Simulation summary

formula; space group; case; experiment; functional; remark; result
Zr2N2O; I4/mmm; -; -; DFT (PBEsol); doubtful; hole effective mass mh* harmonically averaged over directions 0.653 m_e
CaTiO3 (calcium titanium trioxide); Amm2; -; -; SCAN; -; hole effective mass mh* harmonically averaged over directions 1.281 m_e
GaAl3O6; R3; +3% uniaxial strain along [0001], other dimensions held; -; DFT (PBEsol); doubtful; hole effective mass mh* harmonically averaged over directions 1.712 m_e
TiSiO4 (titanium orthosilicate); Cmmm; -; -; RPBE; -; hole effective mass mh* harmonically averaged over directions 2.016 m_e
CsO3Br; R3m; -; -; DFT (PBEsol); -; hole effective mass mh* harmonically averaged over directions 1.859 m_e
ordered HfGe0.5Si0.5O4; I-4m2; -; -; DFT (PBEsol); -; hole effective mass mh* harmonically averaged over directions 2.671 m_e
MgCd2Zn3O6; Cm; -; -; DFT (PBEsol); -; hole effective mass mh* harmonically averaged over directions 0.346 m_e
SiC (carborundum); P63mc; +1.6% (0001) biaxial strain; unstrained SiC (α, P63mc): hole mass 1 m_e (weighted average); DFT (PBE); -; "hole effective mass mh* harmonically averaged over directions 0.520 m_e; elastic strain energy 9.276 meV/atom; average in-plane normal stress (+ tensile, − compressive) 8.658 GPa"
CdInAlO4; R3m; +1.6% (11-20) biaxial strain, out-of-plane dimension fixed; -; DFT (PBEsol); doubtful; hole effective mass mh* harmonically averaged over directions 2.699 m_e
Ga2AlBAs4; Pmm2; -; -; r2SCAN+D4; doubtful; hole effective mass mh* harmonically averaged over directions 0.802 m_e
MgSnS2; P4mm; -; -; LDA (VWN); -; hole effective mass mh* harmonically averaged over directions 0.710 m_e
Sr2AlSbO6; Fm-3m; +2.25% uniaxial strain along [110]; -; PW91; -; hole effective mass mh* harmonically averaged over directions 0.997 m_e
ordered Sc0.75In0.25N; P-43m; +1% (111) biaxial strain; -; DFT (PBE); doubtful; hole effective mass mh* harmonically averaged over directions 3.823 m_e
HgBe2S3; P63mc; -; -; DFT-LDA; -; hole effective mass mh* harmonically averaged over directions 0.517 m_e
CdAlS2Cl; P2/m; at 4.5 GPa; -; r2SCAN meta-GGA; -; hole effective mass mh* harmonically averaged over directions 0.903 m_e
MnCoF4; Cmm2; ε_[010] = -0.8%, uniaxial; -; DFT (PBE); doubtful; hole effective mass mh* harmonically averaged over directions 5.911 m_e
In2Ga2SeTe3; Fmm2; -; -; RPBE; -; hole effective mass mh* harmonically averaged over directions 0.404 m_e
h-boron nitride; P63/mmc; ε_[0001] = +1%, uniaxial; -; non-SCC DFTB+LJ (tight binding); doubtful; hole effective mass mh* harmonically averaged over directions 0.939 m_e
BiSbSTe2; Pm; -; -; DFT (PBEsol); doubtful: the gap is so narrow that the bands may be inverted; hole effective mass mh* harmonically averaged over directions 0.107 m_e
BiSbSe3; Cc; -2% (100) biaxial strain; -; DFT (PBE); -; "hole effective mass mh* harmonically averaged over directions 0.616 m_e; elastic strain energy 3.196 meV/atom; average in-plane normal stress (+ tensile, − compressive) -0.856 GPa"
SnSi2O6; C2; cell parameters taken from GeSi2O6; -; DFT (PBE); -; hole effective mass mh* harmonically averaged over directions 2.871 m_e
InGa2N3; Cm; -1.5% (001) biaxial strain; -; DFT (PBEsol); -; "hole effective mass mh* harmonically averaged over directions 0.294 m_e; elastic strain energy 6.420 meV/atom; average in-plane normal stress (+ tensile, − compressive) -5.382 GPa"
InAl3N4; P3m1; at 5 GPa; -; GLLB-SC; -; hole effective mass mh* harmonically averaged over directions 0.855 m_e
Ta2O5 (ditantalum pentoxide); Cmmm; +1.6% (001) biaxial strain; -; DFT (PBEsol); -; hole effective mass mh* harmonically averaged over directions 2.053 m_e
B5P3As2; R3m; +1% (0001) biaxial strain; -; DFT (PBEsol); -; "hole effective mass mh* harmonically averaged over directions 0.275 m_e; elastic strain energy 3.047 meV/atom; average in-plane normal stress (+ tensile, − compressive) 3.975 GPa"
ordered GaP0.125As0.875; Cm; -; -; PBE+D3(BJ); doubtful: the gap is so narrow that the bands may be inverted; hole effective mass mh* harmonically averaged over directions 0.050 m_e
GeSnO4; C2; -; -; DFT (PBEsol); doubtful; hole effective mass mh* harmonically averaged over directions 5.033 m_e
In2GaYN4; Pm; ε_[001] = -1%, uniaxial; -; r2SCAN meta-GGA; -; "hole effective mass mh* harmonically averaged over directions 1.996 m_e; elastic strain energy 0.726 meV/atom; uniaxial stress (+ tensile, − compressive) -1.482 GPa"
trirutile zinc tantalate; -; -; -; DFT-LDA; -; hole effective mass mh* harmonically averaged over directions 1.861 m_e
YInGa2O6; P-3m1; +3% (0001) biaxial strain; -; DFT (PBEsol); -; "hole effective mass mh* harmonically averaged over directions 1.964 m_e; elastic strain energy 13.77 meV/atom; average in-plane normal stress (+ tensile, − compressive) 5.980 GPa"
HgCdTe2; R3m; on the lattice of PbCdTe2; -; PBE+D3(BJ); -; hole effective mass mh* harmonically averaged over directions 0.141 m_e
half-Heusler lithium zinc phosphide; -; +1% (001) biaxial strain; -; mBJ; -; hole effective mass mh* harmonically averaged over directions 0.309 m_e